| Compound | Symmetry | Functional | Imaginary part of the dielectric constant due to interband transitions at 0.5 eV | Imaginary part of the dielectric constant due to interband transitions at 0.75 eV | Imaginary part of the dielectric constant due to interband transitions at 1 eV | Imaginary part of the dielectric constant due to interband transitions at 1.25 eV | Imaginary part of the dielectric constant due to interband transitions at 1.5 eV | Imaginary part of the dielectric constant due to interband transitions at 2 eV |
|---|---|---|---|---|---|---|---|---|
| Pd6CuAg | P4/mmm | r2SCAN | 64 | 35 | 34 | 26 | 22 | 17 |